DFT results

epsilon-FeSi-type NiSi | LDA | electronic DOS in a window of about ±0.4 eV centered on the Fermi energy: 0.344 states/eV per atom
tetragonal YOCl (100), 3.9 Å thick | LDA (remark: doubtful: it includes the strain energy of another functional's geometry) | surface energy per unit area: 0.60 J/m^2
Mg2ScZn (F-43m, no. 216), neutral vacant Sc site (Va_Sc), supercell of 32 atoms | LAK | electronic DOS in a window of about ±0.4 eV centered on the Fermi energy: 0.423 states/eV per atom
HfZr2Pd (P4/mmm, no. 123), neutral interstitial Hf (Hf_i), 32 atoms per supercell, pure elements as reference | r2SCAN+SOC (remark: doubtful: it includes the strain energy of another functional's geometry) | defect formation energy: 3.94 eV
Pt2ZnSi2 (C2/m, no. 12), Ge substitutional on Si (Ge_Si), 8.33% Ge substitution | SOGGA11 | electronic DOS in a window of about ±0.4 eV centered on the Fermi energy: 0.277 states/eV per atom
Mg4Pd3 (R-3, no. 148), neutral interstitial H atom (H_i), 28-atom host supercell, Pd-rich regime | HSE (remark: doubtful: it includes the strain energy of another functional's geometry) | defect formation energy: 0.08 eV
Pd6Ge2S (P-62m) | r²SCAN | unit cell dimension a: 6.875 angstrom | unit-cell edge length c: 3.286 angstrom | calculated density: 10.07 g/cm^3 | ⟨d_NN⟩: 2.540 angstrom | smallest interatomic separation: 2.481 angstrom
InAlO3, (100) film, about 10 Å thick (on the ordered crystal's own axes) | MS-PBEl | CBM depth below vacuum: 4.58 eV
Mg3Y3CuGe2 (P-62m, no. 189), neutral interstitial H atom (H_i), 27 atoms per supercell, pure elements as reference | r2SCAN+D3(BJ)-ATM | defect formation energy: -0.30 eV
MoGaO4 (110) (I41md, no. 109), 4.6 Å thick | r²SCAN | ⟨d_NN⟩: 1.828 angstrom | separation of the film's two opposite outermost atomic planes: 4.222 angstrom | smallest interatomic separation: 1.789 angstrom
CaLaCuTe3 (010) (P21/m, no. 11), 6.4 Å thick | HSE | ionisation energy: 4.57 eV
α-V2O5 (Pmmn), Mg substituting for V, 25% Mg | r²SCAN (remark: doubtful: the cells may differ in a second way, such as a distortion that only some of them made, so their differences needn't come from the stated change) | cell spin magnetic moment: 1 μB | max. atomic spin moment m_s: 0.384 μB
Mg2ScNbO6 (R3, no. 146), Ru substitutional on Nb (Ru_Nb), on 1 of 4 sublattice sites | r²SCAN (remark: doubtful) | max. atomic spin moment m_s: 1.786 μB
BiSbSe3 (Pmn21, no. 31), neutral vacant Se site (Va_Se) (site 3 of 6), supercell of 40 atoms | TASK | theoretical largest gap near E_F: 1.369 eV | theoretical highest occupied to lowest unoccupied eigenvalue gap: 1.369 eV
Ga3PAs2 (C2221) | HISS | theoretical largest gap near E_F: 2.225 eV | theoretical highest occupied to lowest unoccupied eigenvalue gap: 2.225 eV
MnNi3 (100) (I4/mmm, no. 139), 3.5 Å thick | PBEsol+DMFT (remark: not the ground state) | largest persistent d-electron local moment in the paramagnet: 3.961 μB | maximum instantaneous local moment of a d shell: 4.036 μB
ZrFeSb (10-10) (P63mc, no. 186), 11.2 Å thick | LDA | workfunction: 4.27 eV
CaAu2In2 (P-1), Tl substituting for In (5-fold site), 1 in 12 | GGA-PBEsol | ΔE_sub: 0.49 eV
ScTi2VO6 (R3, no. 146), neutral vacant Ti site (Va_Ti) (site 2 of 2), supercell of 40 atoms | HSE03 | cell spin magnetic moment: 12 μB | max. atomic spin moment m_s: 2.114 μB
LiScPdSn (F-43m), neutral Sn vacancy, 32-atom cell, from the pure elements | GGA-PBEsol | defect formation energy: 4.01 eV
CoVO4 (C2/m), (100) surface, 16.6 Å film | HSE | CBM depth below vacuum: 6.57 eV
RhNi4 (101) (I4/mmm, no. 139), 10.0 Å thick | GGA-PBEsol | electronic DOS in a window of about ±0.2 eV centered on the Fermi energy: 1.693 states/eV per atom | spin polarisation of the electronic states near the Fermi level: -53.84 % | max. atomic spin moment m_s: 0.801 μB
Au2Sn3 (R-3c, no. 167) | HSEsol | electronic DOS in a window of about ±0.4 eV centered on the Fermi energy: 0.346 states/eV per atom
LiMnCl3 (R-3, no. 148) | GGA-PBEsol | G_VRH: 15.45 GPa | modulus of elasticity (Hill average): 40.47 GPa | elastic modulus C11: 59.07 GPa | elastic modulus C12: 26.99 GPa | elastic modulus C13: 22.74 GPa | elastic modulus C33: 56.05 GPa
Ba3Mg2 (110) (P4/mmm, no. 123), 9.1 Å thick | GGA-PBEsol | workfunction: 2.55 eV
Mn2SnF6 (P-31m, no. 162) | r2SCAN+rVV10 | conduction-band effective mass: 0.62 m₀
PdNiGe (P4/nmm, no. 129), Au substitutional on Pd (Au_Pd), 25% Au substitution | HSE12s | electronic DOS in a window of about ±0.4 eV centered on the Fermi energy: 0.306 states/eV per atom
CaNbB4 (11-20) (P6/mmm, no. 191), 7.7 Å thick | GGA-PBEsol | surface energy per unit area: 2.78 J/m^2
Fe2GaAl (Fm-3m, no. 225), neutral vacant Al site (Va_Al), supercell of 32 atoms | r²SCAN | electronic DOS in a window of about ±0.4 eV centered on the Fermi energy: 0.751 states/eV per atom | spin polarisation of the electronic states near the Fermi level: -52.76 % | max. atomic spin moment m_s: 2.764 μB
Zr3AlC2 MAX phase, Sn substitutional on Zr (Sn_Zr) (6-fold site), on 1 of 18 sublattice sites | r²SCAN | electronic DOS in a window of about ±0.4 eV centered on the Fermi energy: 0.277 states/eV per atom
Ba2Ir2BGe2 (C2/m, no. 12) | r²SCAN | electronic DOS in a window of about ±0.2 eV centered on the Fermi energy: 0.336 states/eV per atom
Ti2InN (R3m, no. 160), neutral interstitial H atom (H_i), supercell of 28 atoms | r²SCAN | largest displacement magnitude among host-lattice atoms: 0.068 angstrom